Computed values

zinc-blende GaAs [F-43m], Cu on Ga's site next to Ga on As's site, in its lowest form at each charge by HSE06 (remark: the spin is unsure; it may have changed its form) => Ev-referenced 0/-1 charge-state transition energy at -2% biaxial strain in the (001) plane, most favourable orientation 0.370 eV